Computed values

monoclinic ZrO2, substitutional Au on the Zr site, charge +2, spin 1/2, about C1 symmetry, nucleus: O with 3 Zr at 2.17 to 2.24 Å, with the most spin by PBEsol on HSE06 geometries => ¹⁷O isotropic hyperfine coupling constant -22.9 MHz, electron–nuclear dipolar coupling constant T for ¹⁷O (A∥ = A_iso + 2T) -83.2 MHz, electric quadrupole interaction constant eQV_zz/h of O-17 -7.96 MHz, ∫(ρ↑ − ρ↓) dV over the atom's Voronoi cell 0.553 electrons
monoclinic HfO2 (P21/c, no. 14), substitutional Rh on the Hf site, charge -2, spin 1/2, about C1 symmetry, nucleus: O with 2 Hf at 1.98 Å and 1 Rh at 2.20 Å, 2.2 Å from the atom with the most spin by HSE06 => ¹⁷O isotropic hyperfine coupling constant -62.1 MHz, electron–nuclear dipolar coupling constant T for ¹⁷O (A∥ = A_iso + 2T) -16.0 MHz, electric quadrupole interaction constant eQV_zz/h of O-17 -1.27 MHz, electric field gradient asymmetry parameter 0.73, ∫(ρ↑ − ρ↓) dV over the atom's Voronoi cell 0.095 electrons, site-projected net spin of s character (PAW sphere) 0.007 electrons
sapphire (Al2O3), substitutional Ta on the Al site, charge -3, spin 1/2, about C1 symmetry, nucleus: O with 3 Al at 1.80 to 2.10 Å and 1 Ta at 2.15 Å, 2.15 Å from the atom with the most spin by r2SCAN on HSE06 geometries (remark: this charge is never the stable one; in a test radical the isotropic part was over 25% off the all-electron value) => ¹⁷O isotropic hyperfine coupling constant -23.9 MHz, electron–nuclear dipolar coupling constant T for ¹⁷O (A∥ = A_iso + 2T) -6.60 MHz
sinoite (Si2N2O), O antisite on the N site paired with substitutional F on the O site, charge +1, spin 1/2, about C1 symmetry, nucleus: O with 2 Si at 1.60 to 1.63 Å, 3.78 Å from the atom with the most spin by r2SCAN on HSE06 geometries (remark: this charge is never the stable one; in a test radical the isotropic part was over 25% off the all-electron value) => ¹⁷O isotropic hyperfine coupling constant -6.28 MHz, electron–nuclear dipolar coupling constant T for ¹⁷O (A∥ = A_iso + 2T) -0.56 MHz
B1 MgO, substitutional Sc on the Mg site paired with substitutional Ga on the Mg site, charge -1, spin 1/2, about C2v symmetry, nucleus: O with 5 Mg at 2.04 to 2.15 Å and 1 Ga at 2.19 Å, 4.54 Å from the atom with the most spin, mean of 2 alike by r2SCAN on HSE06 geometries (remark: in a test radical the isotropic part was over 25% off the all-electron value) => ¹⁷O isotropic hyperfine coupling constant 12.5 MHz, electron–nuclear dipolar coupling constant T for ¹⁷O (A∥ = A_iso + 2T) 1.21 MHz
alpha-quartz SiO2 (P3221, no. 154), vacancy on the Si sublattice paired with substitutional S on the O site, charge -1, spin 1/2, about C1 symmetry, nucleus: O with 1 S at 1.63 Å and 1 Si at 1.65 Å, 1.63 Å from the atom with the most spin by r2SCAN on HSE06 geometries (remark: this charge is never the stable one; in a test radical the isotropic part was over 25% off the all-electron value) => ¹⁷O isotropic hyperfine coupling constant -10.2 MHz, electron–nuclear dipolar coupling constant T for ¹⁷O (A∥ = A_iso + 2T) -13.9 MHz
wurtzite ZnO, substitutional S on the O site paired with substitutional Na on the Zn site, charge 0, spin 1/2, about C3v symmetry, nucleus: O with 4 Zn at 1.96 to 1.98 Å, 3.21 Å from the atom with the most spin, mean of 3 alike by PBEsol on HSE06 geometries (remark: this charge is never the stable one; not a gapped ground state in this method) => ¹⁷O isotropic hyperfine coupling constant -4.02 MHz, electron–nuclear dipolar coupling constant T for ¹⁷O (A∥ = A_iso + 2T) -6.00 MHz, ∫(ρ↑ − ρ↓) dV over the atom's Voronoi cell 0.039 electrons
HfSiO4 (I41/amd, no. 141), substitutional Ti on the Hf site, charge +1, spin 1/2, about C1 symmetry, nucleus: O with 1 Si at 1.65 Å and 2 Hf at 2.17 to 2.26 Å, 2.41 Å from the atom with the most spin by r2SCAN on HSE06 geometries (remark: in a test radical the isotropic part was over 25% off the all-electron value) => ¹⁷O isotropic hyperfine coupling constant -42.0 MHz, electron–nuclear dipolar coupling constant T for ¹⁷O (A∥ = A_iso + 2T) -38.1 MHz